First-principles data

Within HISS, a (100) film of MnAl3 (about 9 Å thick, with Ga for the outermost Al) (remark: doubtful) is found to have a work function φ of 4.01 eV.
The (010) surface plane of La3Pd2Sn4 intermetallic (space group C2/m, #12) (thickness t = 4.7 Å) was studied in HSE, where its work function φ equals 3.17 eV.